Simulation summary

Calculations on Mg$_{2}$GaPN$_{4}$ (Pmn2$_{1}$) with r²SCAN yield a net spin moment of 0.00 Bohr magnetons per atom. Calculations on HfNb2C2 (Immm) with r²SCAN yield a net spin moment of 0.00 Bohr magnetons per atom. Calculations on Ge$_{2}$VO$_{6}$ (P4$_{2}$/mnm) with r²SCAN+U yield a net spin moment of 0.00 Bohr magnetons per atom. Calculations on strontium lead oxide (Sr$_{26}$PbO$_{27}$) (Fm$\bar{3}$m) with r²SCAN0 yield a net spin moment of 0.00 Bohr magnetons per atom. Calculations on Cs2SiP2 (Ibam) with HSE06 yield a net spin moment of 0.00 Bohr magnetons per atom. Calculations on Co3Sn2 (R-3m) with r²SCAN (remark: the magnetic order is undecided) yield a net spin moment of 0.92 Bohr magnetons per atom. Calculations on tantalum niobium tungsten boride (TaNbW$_{2}$B$_{4}$) (Pmm2) with r²SCAN yield a net spin moment of 0.00 Bohr magnetons per atom. With r²SCAN+U+rVV10, we obtain for SrMnGe2O6 (C2/c) a net spin moment of 0.00 Bohr magnetons per atom. Calculations on the Co-Pb-Sn compound Co$_{3}$PbSn$_{5}$ (C2/m) with r²SCAN yield a net spin moment of 0.22 Bohr magnetons per atom. With r²SCAN, we obtain for Mn9Co8Al18Ge (C2/m) a net spin moment of 0.65 Bohr magnetons per atom. Calculations on Hf44PtB90 (Cmmm) with PBEsol yield a net spin moment of 0.00 Bohr magnetons per atom. With r²SCAN, we obtain for the Ta-V-Os compound Ta$_{2}$VOs (Fm$\bar{3}$m) (remark: the magnetic order is undecided) a net spin moment of 0.00 Bohr magnetons per atom. With r²SCAN, we obtain for CaRu4B4 (I41/acd) a net spin moment of 0.00 Bohr magnetons per atom. With r²SCAN+U, we obtain for manganese aluminum tungsten oxide (MnAl$_{7}$W$_{8}$O$_{32}$) (Cm) a net spin moment of 0.00 Bohr magnetons per atom. With r²SCAN+rVV10, we obtain for Gd2WO6 (P212121) (remark: the magnetic order is undecided) a net spin moment of 0.00 Bohr magnetons per atom. With HSEsol, we obtain for Bi3GeS6 (R-3) a net spin moment of 0.00 Bohr magnetons per atom.